Calculated properties

We ran r2SCAN on the (102) surface of Bi2P3N7 (P-421m) and found that its surface energy is 0.73 J/m2.
We ran r2SCAN on Si39C41 (No. 81) and found that its density is 3.23 g/cm³, its energy above competing phases is 40 meV/atom and its cohesive energy is 6.43 eV/atom.